DFT results

[r2SCAN+rVV10] Zr2PdSi2 (Immm): average DOS within approximately ±0.2 eV of the Fermi level = 0.568 states/eV per atom
[PBEsol] BAl4As4Sb (I-4m2): enthalpy of formation = -0.12 eV per atom
[PBEsol] Sn3CuNi2 (R-3c) (remark: without LO-TO splitting): maximum zone-center phonon frequency (no LO-TO splitting) = 259 1/cm
[r2SCAN] AgCdSbS4 (I-4), on the lattice of AgCdPS4: CBM effective mass = 0.31 m0
[PBEsol] Mo15Sn2Se19 (R-3c), -1% biaxial strain in the (0001) plane: cell volume per atom = 21.1 Å3/atom
[LDA] CoNiCu4Al4 (Cm), at 4.5 GPa: cell volume per atom = 12.1 Å3/atom
[vdW-DF-cx] rhombohedral double perovskite Ba2BiTaO6, at 6 GPa: median optical transition energy E_med = 6.628 eV
[BLYP] TaFeNi2 (P4/mmm): enthalpy of formation = -0.22 eV per atom
[WC] AlSc2InN4 (P2/m): CBM effective mass = 0.50 m0
[r2SCAN] ZrSc5Ru8In2 (P2/m): bulk modulus B = 165 GPa
[HISS] LiLa2FeO6 (R-3), +1.5% uniaxial strain along [0001], other dimensions held (remark: not the ground state): hole effective mass (harmonic mean over directions) = 1.529 m0, maximum local spin moment = 2.838 μ_B
[LDA] α-Zn3P2 (P42/nmc), at 5 GPa: calculated E_gap = 0.22 eV [observed: Zn3P2 (P42/nmc) at ambient pressure: band gap 1.5 eV]
[r2SCAN] Pd4Ag2ZnGa (P4/mmm): bulk modulus B = 146 GPa
[HSE06+D3] C6H6S6 (P21/c): minimum first-shell distance around C = 1.084 Å, maximum first-shell bond length around carbon = 1.096 Å
[WC] Hf3VC3N (R3m): average DOS within approximately ±0.2 eV of the Fermi level = 0.217 states/eV per atom
[PBEsol] NaTbS2 (R-3m): cell volume per atom = 22.3 Å3/atom